Calculated properties

* hexagonal La$_{10}$Ga$_3$Bi$_3$ in P-62m: DFT-r2SCAN electron population outside the atomic regions per formula unit 0.46
* orthorhombic C$_5$H$_6$OS in P2$_1$2$_1$2$_1$: r2SCAN+rVV10 atomic volume 10.1 Å³/atom